[LAK on r²SCAN geometries] amorphous ternary oxide containing indium and gallium in a mole ratio of 3 to 1, O atom (bonded to 3 In; 1.54 Å from the defect) at interstitial H (charge -1; as a hydroxyl; nearest metals Ga at 2.3 Å, In at 2.7 Å, In at 2.8 Å, In at 2.9 Å and In at 3.1 Å) (remark: such values missed their lab check; a learned potential made the glass; metals trap two of the electrons, and in HSE06 such forms are almost never as stable as charge +1; includes a lasting rearrangement of the glass): ¹⁷O C_Q = 4.47 MHz
[r²SCAN+rVV10] layered hexagonal AlN alloyed with In and La (12.5% and 12.5% of the cation sublattice, respectively), flat layers imposed, cell and ions relaxed to zero stress, single Al₃₆In₆La₆N₄₈ SQS cell: effective coordination number around Al = 3.9, mean bond length around Al = 1.936 Å, effective coordination number around La = 4.4, mean bond length around La = 2.353 Å, effective coordination number around In = 4.5, mean bond length around In = 2.179 Å
[DD-PBE0 on HSE06 geometries] wurtzite gallium mononitride, complex formed by an indium-on-gallium substitution and a vacant gallium site, charge -1, spin 1, about Cs symmetry, nucleus: Ga with 4 N at 1.92 to 1.95 Å, 1.93 Å from the atom with the most spin, mean of 2 alike (remark: the isotropic part lacks core polarization): isotropic hf interaction constant a of ⁶⁹Ga = -45.9 MHz, ⁶⁹Ga anisotropic hyperfine parameter b (A∥ = a + 2b) = 1.74 MHz
[DFT (r2SCAN)] amorphous In-Ga oxide (In:Ga = 1:5), O atom (bonded to 1 In and 2 Ga; to 3 Ga without the defect; 3.05 Å from the defect) at an O vacancy (charge +2; the missing O was bonded to 1 In and 2 Ga; nearest metals Ga at 2.1 Å, Ga at 2.4 Å, In at 2.5 Å, Ga at 3.6 Å and Ga at 3.6 Å) (remark: such values missed their lab check; a learned potential made the glass; includes a lasting rearrangement of the glass; the sign means little, as η is near 1): ¹⁷O C_Q = -5.40 MHz, EFG asymmetry parameter η = 0.97
[DD-PBE0] a-InGaZnO₄:O_i, at a site where it rests at charge 0 as a peroxide ion, with O bonded to Ga at 1.86 Å, Ga at 2.25 Å, and O bonded to Zn at 1.92 Å (remark: a learned potential made the glass; not checked against measurements, and a related check on crystals missed; a single hole may be bound too weakly; one site in one model; includes a lasting rearrangement of the glass): defect correlation energy U_eff = -0.19 eV
[RPBE on r²SCAN geometries] ZrSi₂ (zirconium disilicide) [Cmcm], cadmium diffusion by exchange with a vacancy, replacing Si, paired with a vacancy on the Si sublattice, axis lengths c < a < b (remark: the same calculation in r2SCAN missed its lab check): diffusion activation energy at constant vacancy concentration = 1.20 eV
[LAK on r²SCAN geometries] amorphous ternary oxide containing gallium and zinc in a mole ratio of 1 to 2, O atom (bonded to 1 Ga and 2 Zn; 3.22 Å from the defect) at an O vacancy (charge +2; the missing O was bonded to 1 Ga and 2 Zn; nearest metals Zn at 2.4 Å, Ga at 2.4 Å, Zn at 3.0 Å, Zn at 3.2 Å and Zn at 3.5 Å) (remark: such values missed their lab check; a learned potential made the glass): ¹⁷O C_Q = 4.84 MHz
[DFT (r2SCAN)] amorphous ternary oxide containing gallium and zinc in a mole ratio of 1 to 1, O atom (bonded to 2 Ga and 1 Zn at 1.86 to 2.01 Å), defect-free, melt-quenched sample 3 (remark: such values missed their lab check; a learned potential made the glass): ¹⁷O C_Q = -4.92 MHz, EFG asymmetry parameter η = 0.56
[DFT (r2SCAN)] amorphous In-Ga oxide (In:Ga = 2:1), O atom (bonded to 1 In and 2 Ga; to 2 In and 1 Ga without the defect; 2.70 Å from the defect) at interstitial H (charge -1; as a hydroxyl; nearest metals In at 2.6 Å, In at 2.6 Å, Ga at 2.8 Å, Ga at 2.9 Å and In at 2.9 Å) (remark: such values missed their lab check; a learned potential made the glass; it may ionize in a larger cell; metals trap two of the electrons, and in HSE06 such forms are almost never as stable as charge +1; includes a lasting rearrangement of the glass): ¹⁷O C_Q = 6.70 MHz, EFG asymmetry parameter η = 0.30
[transition-state theory on r²SCAN+rVV10] β-Si₃N₄(0001) surface with 6.0 NH₂/nm² and 6.0 NH/nm², reaction Ga-N-H* + TiCl4 → Ga-N-TiCl3* + HCl (next cycle's ligand exchange; following N-H* + GaMe3 → N-GaMe2* + CH4 and then N-GaMe2* + NH3 → N-GaMe(NH2)* + CH4 and then N-GaMe(NH2)* + NH3 → N-Ga(NH2)2* + CH4; the grafted Ga is bonded to one N and one NH2 of the surface), calculated in a cell of 1.50 square nanometers (remark: this method missed its lab check on barriers; a higher saddle may lie on the way; the products lie above the transition state): lg(k/s⁻¹) for passage over the barrier from the adsorbed state at 100 °C = -0.4, lg(k/s⁻¹) for passage over the barrier from the adsorbed state at 200 °C = 2.3, lg(k/s⁻¹) for passage over the barrier from the adsorbed state at 300 °C = 4.1, lg(k/s⁻¹) for passage over the barrier from the adsorbed state at 400 °C = 5.3
[r²SCAN+rVV10] HfSiO₄ in non-crystalline form, reaction Si-O + HBr → Si-Br + H-O of one molecule with one Si-O bond, one low-TS site: 1.61 Å Si–O bond, target Si with 4 O nearest neighbours, departing O with 1 Si and 1 Hf nearest neighbours at an angle of 109° to the bond, at the saddle point (remark: a learned potential made the glass; other bonds change too; the attacked bond doesn't fully break; a higher saddle may lie on the way): atoms-in-molecules (AIM) charge on the Si undergoing attack = 3.17 e, Bader charge on the leaving O atom = -1.45 e, net Bader charge on the reacting molecule's Br = -0.62 e, AIM charge on the hydrogen atom being transferred = 0.67 e
[RPBE//rev-vdW-DF2] CH₃CH₂OH* → CH₃CH₂O* + H* on acac-precovered Ir(111) (3.1 acac/nm²), 1.61 nm² cell, acac: acetylacetonate (remark: the layer has a lower arrangement that the search missed; the layer rearranges into a lower form than its reference; the search may have missed a lower arrangement of the layer; the reactant is unbound in this method, so this means little): activation barrier relative to the adsorbed reactant = 0.83 eV
[LAK on r²SCAN geometries] amorphous ternary oxide containing indium and zinc in a mole ratio of 1 to 3, Zn atom (bonded to 4 O; 3.11 Å from the defect) at an O vacancy (charge 0; the missing O was bonded to 2 In and 2 Zn; nearest metals Zn at 1.8 Å, In at 2.2 Å, In at 2.2 Å, Zn at 2.4 Å and Zn at 3.1 Å) (remark: such values missed their lab check; a learned potential made the glass; it may ionize in a larger cell): nuclear quadrupole coupling constant C_Q of ⁶⁷Zn = -18.0 MHz
[r²SCAN on HSE06 geometries] diamond-cubic germanium [Fd3̄m], substitutional iron impurity, at the measured lattice, charge -2, spin 2, about D2d symmetry, nucleus: Ge with 4 Ge at 2.45 Å, 7.99 Å from the atom with the most spin, mean of 8 alike (remark: the isotropic part lacks core polarization): isotropic component of the germanium-73 hyperfine tensor = -1.38 MHz, uniaxial part (A∥ − A_iso)/2 of the Ge-73 hyperfine tensor = -0.08 MHz
[B3LYP-D4/C-PCM] third transition state for Y–O bond cleavage in YCl₂(H₂O)-OY(OH)₂(H₂O) (Y₂O₃ cluster model) by H₃PO₄ in water, 3 further explicit waters, etchant at 1 mol/L, a path on which the metal first binds the new group; at this point: H transfer: r(Y–O_leaving) = 2.451 Å, imaginary frequency magnitude = 823 cm⁻¹
[r²SCAN-D4/SMD//B3LYP-D4] aqueous cleavage of the Si-Si bond of Si(OH)F-Si on an edge of a ten-atom cage cut from silicon and capped with H, as on a (100) face (a cluster model of silicon) by acid hydrolysis with H3O⁺, 3 extra explicit H2O, [etchant] = 1 M, associative pathway (remark: this method missed its lab check; probably too high, as the hydronium must stay beside the bond): free energy of the pre-reaction complex with respect to the isolated reactants at 25 °C = 25.4 kJ/mol, Gibbs free energy of the first transition state (Si-O bond formation) relative to the separated reactants at 25 °C = 73.1 kJ/mol, Gibbs free energy of the first intermediate (adduct) relative to the separated reactants at 25 °C = 64.0 kJ/mol, ΔG of the second intermediate vs. separated reactants (adduct, 25 °C) = 90.0 kJ/mol, Gibbs free energy of TS3 relative to separated reactants (Si–Si cleavage, 25 °C) = 117.1 kJ/mol, free-energy change for forming the third intermediate (cleaved bond, new group at the reaction centre) from the separated reactants at 25 °C = 104.9 kJ/mol
[LAK on r²SCAN geometries] amorphous ternary oxide containing indium and zinc in a mole ratio of 1 to 2, In atom (bonded to 6 O; 2.82 Å from the defect) at interstitial H (charge -1; as a hydroxyl; nearest metals Zn at 2.3 Å, Zn at 2.4 Å, In at 2.8 Å, Zn at 3.0 Å and In at 3.0 Å) (remark: such values missed their lab check, which had only other elements; a learned potential made the glass; it may ionize in a larger cell; metals trap two of the electrons, and in HSE06 such forms are almost never as stable as charge +1): indium-115 quadrupolar coupling C_Q = 187 MHz
[DD-r²SCAN] ferroelectric orthorhombic hafnium(IV) oxide, complex formed by a fluorine-on-oxygen substitution and a magnesium-on-hafnium substitution, lowest formation energy configuration for each q (remark: not checked against measurements): relaxation volume (charge state -3, electron reservoir at the VBM) = 6.6 Å3, ΔV_rel (q = -3, EF = EC) = 1.1 Å3, slope of defect formation energy vs. (001) biaxial tensile strain, charge state -3, Fermi level at VBM = -1 meV/%, strain derivative of the defect formation energy under uniaxial tension along [100], charge state -3, Fermi level at the VBM = 46 meV/%
[ωB97X-D3(BJ)] product complex of the gas-phase protolysis Sc(Me-amd)3 + CH3OH → Sc(Me-amd)2(CH3O) + HMe-amd, singlet; HMe-amd: N,N'-dimethylacetamidine, Me-amd: N,N'-dimethylacetamidinate: entropy relative to the separated reactants at 298 K and 1 bar = -158.9 J/(mol K), net charge of the first reactant fragment from Hirshfeld population analysis = 0.16 e
[optB88-vdW on rev-vdW-DF2 geometries] α-quartz SiO2(10-10) with 7.6 vicinal silanols per nm², ordered monolayer of the aminosilane C10H17NSi (O-H* + R-SiMe2(NMe2) → O-SiMe2R* + HNMe2, R = phenyl), 2.55 × 10¹⁴ molecules/cm², 2 per cell (remark: this kind of calculation missed its lab check; such changes were mostly too negative): surface-dipole contribution to the work function change on coating (vacuum-level step, no band bending) = -1.14 eV
[r²SCAN on r²SCAN+rVV10 geometries] isolated slab with 6 metal-atom layers built from bulk ferroelectric Pca21 ZrO₂ in the (001) orientation, 1×2 slab, polar c axis, OH⁻ and H⁺ adsorbed on the positive and negative faces respectively (2 each), 1 Ca-for-Zr substitution and 1 O vacancy, counts per 53 Å² cell, dopants mid-slab (remark: not checked against measurements; includes a rearrangement of a face): solution energy per calcium atom from rock-salt CaO, releasing monoclinic ZrO₂ = -0.122 eV per Ca
[hybrid DFT (HSE06)] 4H-SiC [P63mc], Be on C's site, 4H polytype, charge +3, spin 1/2, on the quasi-cubic site of C, about C1 symmetry, nucleus: Si with 4 C at 1.87 to 1.89 Å, 3.07 Å from the atom with the most spin: atomic spin population (Voronoi partitioning) = 0.007 electrons, Ns↑ − Ns↓ in the atom's PAW sphere = 0.004 electrons, integrated p spin density inside the atomic PAW sphere = 0.001 electrons
[HISS] interstitial O near the interface of amorphous Al2O3 on amorphous In3GaZn2O8, 2.2 Å into the amorphous Al2O3 from interface 1, bonded to 1 Al + 1 In + 1 O at charge +2, bonded to 2 Al + 1 In at charge -2 (remark: one site in one model; the same calculation in HSE06 missed its lab check): +1/0 trap level above the valence band edge of amorphous In₃GaZn₂O₈ = 1.62 eV
[r²SCAN+rVV10//rev-vdW-DF2] surface reaction SiFI₂(a) → SiFI(a) + I(a) on the Si termination of HfSi(210) (unit cell axes b < c < a) (remark: the same calculation in rev-vdW-DF2 missed its lab check): activation barrier relative to the adsorbed reactant = 0.10 eV